Calculated properties

We ran r2SCAN on P trapped at a vacancy of Mo in Mo3Si in Pm-3n (P next to 6 Mo and 3 Si) (remark: rough, from a coarse k-mesh) and found that its V_rel is -0.4 Å^3.

We ran G0W0 from r2SCAN + r2SCAN+rVV10 relaxation energies on interstitial C in Al4Sb3As in P-43m (an ordered alloy) (remark: a lower state may be missing; spin-orbit coupling matters here, and is left out; not converged with the cell's size; not checked against measurements) and found that its (1+/0) donor level above the valence band is 0.37 eV.

We ran r2SCAN+rVV10//rev-vdW-DF2 on bond scission in Al(CH3)2Cl* to give Al(CH3)Cl* and CH3* on Al-terminated Al3Ta(110) with a pre-existing Ta adlayer of 17.9 atoms per nm² (lateral cell area: 1.4 nm²) (remark: the same calculation in rev-vdW-DF2 missed its lab check on clean surfaces' barriers; no saddle, as the path falls straight to the products; further bonds break past the saddle) and found that its apparent barrier along the proposed path, referenced to the gas-phase reactant is -4.16 eV.

When the (Hf(Ga)–O(i)) defect complex in β-gallium sesquioxide in C2/m (charge +1, on the Ga site with 6 O at 1.94 to 2.07 Å and the O site with 3 Ga at 1.84 to 1.94 Å, atom: Ga with 5 O at 1.82 to 2.05 Å, 2.1 Å from the defect) is calculated with HSE06 ΔSCF on r2SCAN geometries (remark: such values missed their lab check, which had only other elements), the Ga 2p BE shift referenced to the same crystallographic site in the pristine host is 0.81 eV and the Ga 2p core-level shift with respect to the site-averaged pristine bulk value is 0.85 eV.

When gaseous SiEt4 (name: tetraethylsilane) is calculated with binary-encounter-Bethe (BEB) theory on G0W0 levels//ωB97X-D3(BJ) (remark: not checked against measurements), the total EI cross section (12 eV) is 0.787 Å², the total EI cross section (15 eV) is 3.68 Å², the total EI cross section (20 eV) is 10.4 Å², the total EI cross section (30 eV) is 19.9 Å², the total EI cross section (50 eV) is 27.1 Å² and the total EI cross section (70 eV) is 28.3 Å².

We ran r2SCAN on the (S(P)–H(i)) defect complex in zinc-blende gallium monophosphide (charge 0, C3v symmetry, atom: the defect's H, with 1 Ga as neighbours) and found that its highest single-atom vibrational wavenumber with all other atoms frozen is 1687 cm-1, its ν̃_E (intermediate-stiffness axis, all other atoms fixed) is 813 cm-1 and its single-atom vibrational frequency in the softest direction with all other atoms frozen is 811 cm-1.

We ran HSE06+D3(BJ)//r2SCAN+rVV10 on SiO2(101)-supported Nb_2 (α-cristobalite phase, 2.4 –OSiMe3 and 2.4 –OH per nm² of surface) (adsorbed without reacting with the surface) (remark: the same calculation in r2SCAN+rVV10 missed its lab check; may include a change of the surface itself; an atom lies within the surface; rests on an intact structure that is metastable against reacting with the surface; the flat form isn't level) and found that its energy of the non-flat (heaped or upright) geometry referenced to the flat-lying geometry is 0.17 eV.

We ran DD-RSH-CAM on Cd(As) in monoclinic diarsenic triselenide (4e site, 3-fold Se coordination, ⟨d⟩ = 2.42 Å) (remark: this method missed its lab check) and found that its lowest stable charge state q is -1 e.

We ran BEEF-vdW on rescaled rev-vdW-DF2 geometries on Zr substituting for one Ru atom at a depth of 2.1 Å in Al/Ru-terminated RuAl(110) (remark: the same calculation in rev-vdW-DF2 missed its lab check on pure metals) and found that its Zr_Ru defect formation energy with chemical potentials from solid Zr and solid Ru is -0.48 eV and its seg. energy (ref. like site at depth 4.2 Å, negative favors this site) is -0.83 eV.

We ran r2SCAN on ZrSi2 in Cmcm (C49 structure, axes c < a < b, in shear on (100) along [001], other stresses relaxed) (remark: past the first instability in r2SCAN) and found that its strain normal to the shear plane at 14% shear strain is 2.4 %, its strain normal to the shear plane at 17.5% shear strain is 3.6 %, its strain normal to the shear plane at 21% shear strain is 5.2 %, its strain normal to the shear plane at 24.5% shear strain is 6.7 % and its strain normal to the shear plane at 28% shear strain is 8.3 %.

We ran HSE06 on H(i) in cuprite (red copper oxide) (spin-polarized, total moment 0 μB at charge state +1 and 1 μB at charge state 0, not the lowest-energy structure but a metastable one at charge state +1) (remark: such values missed their lab check) and found that its lattice relaxation energy in charge state +1, starting from the relaxed structure of charge state 0 is 0.13 eV, its mean number of phonons emitted (Huang–Rhys factor) on relaxing in charge state +1 from the charge 0 geometry is 5.7, its energy of the effective phonon mode at charge +1, 1D configuration coordinate for the +1/0 transition is 17 meV, its lattice relaxation energy in charge state 0, starting from the relaxed structure of charge state +1 is 0.13 eV, its mean number of phonons emitted (Huang–Rhys factor) on relaxing in charge state 0 from the charge +1 geometry is 6.1 and its energy of the effective phonon mode at charge 0, 1D configuration coordinate for the +1/0 transition is 17 meV.

When zinc diffusion via vacancies in cubic trinickel silicide in Pm-3m (substitutional on the Ni site, paired with V_Ni) is calculated with PBEsol on r2SCAN geometries (remark: not checked against measurements; an upper bound; activation energies built on it missed their lab check), the 3D migration barrier is 1.10 eV and the E_saddle,max (solute hops) − E_min (solute–vacancy pair) is 0.65 eV.

When the etch step (*Si)2(*SiH)Si• + XeF2(g) → (*Si)2(*SiH)SiF + XeF(g) (the dangling bond taking F from XeF2) on Si(100)-(2×1), with one H on each dimer atom (1.18 nm² cell) is calculated with RPBE//r2SCAN+rVV10 (remark: r2SCAN+rVV10 missed its lab check on barriers; no saddle was found; other bonds change too; semilocal DFT tends to lower or remove radicals' barriers), the overall energy barrier (largest increase from any state to a subsequent one, including desorption) is 2.45 eV.

We ran HSE06 on an O vacancy with 2 N in place of 2 O beside it near the interface of amorphous SiO2 on amorphous InGaZnO4 (0.7 Å from interface 2 on the amorphous InGaZnO4 side) (remark: one site in one model; its depth differs with its charge; this method missed its lab check) and found that its isotropic 115In hyperfine parameter at the most spin-polarized atom in charge state -1 is 7540.9 MHz.

When one impact of a neutral 5 eV Cl atom on pristine TiN(100) (incidence along the surface normal, lateral distance 1.08 Å to an N at the top and 1.12 Å to a Ti 0.2 Å below the top, slab temperature 0 K) is calculated with r2SCAN molecular dynamics (remark: one trajectory, not a mean), the Cl projectile depth at deepest penetration (from the topmost host atom, positive downward) is -1.24 Å, the closest approach d_min of the incident particle to any N atom is 2.19 Å, the closest approach d_min of the incident particle to any Ti atom is 1.80 Å, the maximum recoil energy of any Ti target atom is 2.65 eV and the maximum recoil energy of any N target atom is 0.54 eV.

We ran HSE06 on N on O's site in cubic Y2O3 in Ia-3 (net spin 1 μB at charge 0 and 0 μB at charge -1) (remark: the host also self-traps holes; such values missed their lab check) and found that its PL band width W(0 K) for hole capture by the -1 state is 0.52 eV.

We ran LAK with a full core hole on r2SCAN geometries on an O atom (neighbours Ga at 1.89 Å (which has 5 O), Ga at 1.95 Å (6 O), Ga at 2.02 Å (5 O)) in amorphous indium-gallium oxide (1:5 In:Ga) (quenched structure 8, no defects, broadening of 1 eV, energy axis shifted so the ZnO peak matches experiment) (remark: such values missed their lab check; a learned potential made the glass) and found that its O K-edge onset energy (σ = 0.25 Mb) is 532.09 eV, its absorption-weighted mean photon energy ⟨E⟩ at the O K edge from 528 to 548 eV is 538.80 eV, its energy position of peak 1 of 4 in the O K-edge X-ray absorption near-edge structure is 534.1 eV, its O K-edge absorption peak energy (2nd of 4 peaks) is 536.6 eV, its energy of the 3rd of 4 absorption maxima at the oxygen K edge is 539.3 eV and its 4th peak energy in O K-XANES (of 4 peaks) is 544.4 eV.

We ran r2SCAN on an In atom (neighbours O at 2.06, 2.07, 2.14, 2.19 and 2.23 Å; nearest metal Zn at 3.04 Å; 2.48 Å from the defect) at an O vacancy (charge +2; the missing O was bonded to 3 In; nearest metals In at 2.0 Å, In at 2.5 Å, In at 3.4 Å, In at 3.5 Å and In at 3.7 Å) in amorphous In-Zn oxide (In:Zn = 2:1) (remark: not checked against measurements; a learned potential made the glass; without the cell's charged background, about 0.2 eV higher per unit of positive charge; with the core hole its sign may differ) and found that its In 1s XPS binding energy shift (initial-state approximation) referenced to the mean of all In sites in the defect-free film is 0.19 eV and its initial-state In 1s core-level binding energy shift relative to the same atom in the defect-free structure is 0.50 eV.

We ran r2SCAN on an extra La atom in hydrogenated amorphous silicon carbonitride (SiCN:H) with 21% H (charge +1, mean over cells' lowest sites) (remark: the glass is a bond-switching model; the guest binds to a flaw of the glass in some cells) and found that its Bader charge of La is 2.07 e and its M_tot is 0.0 μ_B.

We ran r2SCAN on (100) cleavage through a layer of substitutional In on Mo sites in cubic molybdenum in Im-3m (1 In per 4 primitive in-plane unit cells (planar density 2.52 × 10¹⁴ cm⁻²), electrically neutral cell, cleaved between layers initially 1.58 Å apart, In on the relaxed fracture surface) (remark: r2SCAN probably overstates the clean faces' magnetism) and found that its Bader charge on In is -0.12 e, its closest In-Mo contact is 2.959 Å and its height of indium relative to the outermost substrate atom is 0.55 Å.

We ran r2SCAN on an O atom (bonded to 2 Ga and 1 Zn; 2.78 Å from the defect) at an O vacancy (charge +2; the missing O was bonded to 2 Ga and 2 Zn; nearest metals Ga at 1.7 Å, Zn at 2.1 Å, Ga at 2.5 Å, Zn at 2.7 Å and Ga at 3.1 Å) in amorphous InGaZnO4 of low density (4.75 g/cm³) (remark: not checked against measurements; a learned potential made the glass; includes a lasting rearrangement of the glass; without the cell's charged background, about 0.2 eV higher per unit of positive charge; with the core hole its sign may differ) and found that its O 1s XPS binding energy shift (initial-state approximation) referenced to the mean of all O sites in the defect-free film is 0.51 eV and its initial-state O 1s core-level binding energy shift relative to the same atom in the defect-free structure is 0.27 eV.

When the third transition state in the aqueous cleavage of the Ti-O bond of Ti(OSiH3)2(OH)-OSiH3 (a cluster model of a silicate of Ti) by F⁻ (3 further explicit waters, etchant at 1 mol/L, a path on which the metal first binds the new group; at this point: Ti-O breaks) is calculated with ωB97M-V/SMD//B3LYP-D4 (remark: the vibrations don't confirm a saddle), the IAO charge on the central Ti atom is 1.46 e and the IAO partial charge of the leaving oxygen atom is -0.91 e.

When a single B atom inserted into amorphous Ti42Si8N50 (mean of the model structures) is calculated with r2SCAN on a learned potential's geometries (remark: an unconverged hop may be higher; a learned potential made the glass), the ⟨l⟩ along the easiest endless path is 1.1 Å.

When Zr(Ga) in zinc-blende gallium monoarsenide (neutral charge state, 1 unpaired electron, defect concentration 1 × 10²⁰ cm⁻³) is calculated with HSE06 (partly with r2SCAN force constants) + T-matrix and Boltzmann transport (remark: the same calculation in r2SCAN missed its lab check; leaves out scattering by the defect's spin or reorientation; from a small supercell, whose images affect the defect strongly), the ⟨τ_ph-def⁻¹⟩ at 0.5 THz is 0.60 ns⁻¹, the ⟨τ_ph-def⁻¹⟩ at 1 THz is 27 ns⁻¹, the ⟨τ_ph-def⁻¹⟩ at 1.5 THz is 120 ns⁻¹, the ⟨τ_ph-def⁻¹⟩ at 2 THz is 110 ns⁻¹, the ⟨τ_ph-def⁻¹⟩ at 3 THz is 44 ns⁻¹ and the ⟨τ_ph-def⁻¹⟩ at 4 THz is 4.3 ns⁻¹.